formula & space group & system & theory & remark & result \\
\hline
HfS2Se2Ti & - & nanosheet & r2SCAN & doubtful: it includes the strain energy of another functional's geometry & formation energy -1.52 eV/atom \\
Ge11Sn & P3m1 & - & PBE & - & volume 24.9 Å³/atom \\
SiSn & No. 44 & under biaxial strain of +2.4% in the (001) plane & MACE-MPA-0 (machine-learned potential) & - & energy relative to the unstrained cell 6.175 meV/atom; mean in-plane stress, positive in tension 1.462 GPa \\
Rb4GaVF12 & P-3m1 & -3% uniaxial strain along [0001] & PBEsol & doubtful & theoretical smallest direct gap 1.189 eV \\
TaSTe & F-43m & - & SevenNet-0 (machine-learned potential) & - & volume 24.8 Å³/atom \\
CoH3Sn & No. 63 & at a pressure of 4 GPa & LDA & - & volume 8.8 Å³/atom \\
MoNbS4 & No. 187 & under biaxial strain of +1.5% in the (0001) plane & PBE+D3(BJ) & - & lattice constant a 3.274 Å; lattice constant c 11.94 Å; density 4.752 g/cm³; mean distance to the nearest neighbour 2.445 Å; shortest distance from S to its first shell of neighbours 2.428 Å; longest distance from S to its first shell of neighbours 2.462 Å \\
BiSbSeTe2 & P21/m & +0.8% biaxial strain in the (010) plane & PBE+D3(BJ) & - & lattice constant a 7.446 Å; lattice constant b 4.242 Å; lattice constant c 10.22 Å; density 7.049 g/cm³; mean distance to the nearest neighbour 2.903 Å; shortest distance from Sb to its first shell of neighbours 2.720 Å \\
Mo2SeTe3 & P3m1 & +1.5% biaxial strain in the (0001) plane, other dimensions held & PBE+D3(BJ) & doubtful & electron effective mass 0.53 m_e \\
C4CdN4S4Zn & No. 82 & -1.2% uniaxial strain parallel to [001] & PBE & - & hole mass (harmonic mean over directions) 4.149 m_e \\
WRu & P4/mmm & - & MACE-MPA-0 (machine-learned potential) & - & volume 15.0 Å³/atom \\
pyrochlore Mn2O7Y2 & - & - & LDA & - & largest spin moment on one atom 2.957 μB \\
Hf2N7Ti5 & No. 12 & ordered C2/m structure with 52% unlike-atom pairs & PBEsol & - & formation energy -1.94 eV/atom \\
CdZnSi2O6 & R3 & +2% uniaxial strain along [1-100] & PBEsol & - & electron effective mass 0.31 m_e \\
vanadium & No. 229 & +1.5% biaxial strain parallel to (110), zero out-of-plane strain & PET-MAD-S 1.6 (machine-learned potential) & - & energy relative to the unstrained cell 4.787 meV/atom; mean in-plane stress, positive in tension 3.826 GPa \\
AsPRh4 & No. 166 & - & PBEsol & - & volume 14.5 Å³/atom \\
GeSi5Sn2 & No. 8 & -2% uniaxial strain parallel to [100] & PBE & - & volume 24.2 Å³/atom \\
macedonite (PTO) & - & -0.5% uniaxial strain parallel to [001] & PBEsol & - & theoretical band gap 1.62 eV \\
wurtzite zinc sulphide & No. 186 & wurtzite starting geometry & PET-OMAD-S (machine-learned potential) & - & energy relative to the P63mc (form 1) structure 1.20 meV/atom \\
BaLaTi2O6 & Fm-3m & +3.38% shear strain between [001] and [110] & LDA & - & density of states within about 0.2 eV of the Fermi level 0.244 states/eV per atom; energy relative to the unstrained cell 4.372 meV/atom; shear stress 3.498 GPa \\
AlN6Sc5 & No. 12 & - & PBE & doubtful: the gap is so narrow that the bands may be inverted & electron effective mass 0.25 m_e \\
AlIn3N4 & No. 6 & under biaxial strain of +3% in the (001) plane & HSE06@PBE & - & theoretical smallest direct gap 1.100 eV \\
Co2PdPt & No. 47 & - & PBEsol & - & density of states within about 0.2 eV of the Fermi level 1.236 states/eV per atom; mean Fermi velocity 2.839 10⁵ m/s; spin polarisation near the Fermi level -70.56 %; largest spin moment on one atom 1.946 μB \\
InTi & No. 123 & - & PET-OMat-S (machine-learned potential) & - & volume 19.2 Å³/atom \\
Bi2GeTe4 & - & nanosheet & HSE06@PBE & - & theoretical band gap 0.73 eV \\
GeN2OSi & No. 9 & under biaxial strain of +3% in the (001) plane & PBE & - & theoretical smallest direct gap 3.116 eV \\
LiCaP & P-62m & +1% biaxial strain in the (0001) plane & GW (G0W0 from PBE) & - & theoretical band gap 2.54 eV \\
GeSi3O8 & Immm & -4.5% uniaxial strain along [010] & HSE06 & - & theoretical smallest direct gap 6.078 eV \\
Li2NbO6Ta & No. 83 & - & HSE06 & - & theoretical band gap 3.36 eV \\
SrV2F10 & C2 & - & r2SCAN & - & magnetic moment 0.00 μB/atom \\
M-yttrium tantalate & - & - & PBE & - & elastic Debye temperature 432.7 K \\
Cu2ScGaO4 & P-3m1 & - & LDA & - & elastic constant C33 471.3 GPa; elastic constant C44 24.60 GPa; Poisson's ratio (Hill average) 0.354; longitudinal speed of sound in a polycrystal 6.567 km/s; transverse speed of sound in a polycrystal 3.120 km/s; elastic Debye temperature 463.1 K \\